Computed values

freestanding HfO2 thin film with (111) surfaces and 8 cation layers derived from the cubic P-43m structure, no adsorbates, symmetry imposed | r2SCAN+rVV10 (remark: not checked against measurements; keeps its phase only while its symmetry is held) | distance between cation planes 1 and 2, counting from the side with the higher vacuum potential 2.873 Å | distance between cation planes 2 and 3, counting from the side with the higher vacuum potential 2.924 Å | distance between cation planes 3 and 4, counting from the side with the higher vacuum potential 2.920 Å | distance between cation planes 4 and 5, counting from the side with the higher vacuum potential 2.921 Å | distance between cation planes 5 and 6, counting from the side with the higher vacuum potential 2.921 Å | distance between cation planes 6 and 7, counting from the side with the higher vacuum potential 2.923 Å